{"compound": "orthorhombic ordered Sn0.5Ge0.5O2", "space_group": "Cmmm, orthorhombic", "system": "+2.4% (100) biaxial strain", "method": "DFT (r2SCAN)", "maximum first-shell bond length around germanium [Å]": 1.985, "strain perpendicular to the (100) plane [%]": -1.076}
{"compound": "orthorhombic copper germanide", "system": "+2.4% [010] uniaxial strain", "method": "DFT (r2SCAN)", "maximum first-shell bond length around germanium [Å]": 2.683, "mean strain normal to the load axis [%]": -0.820}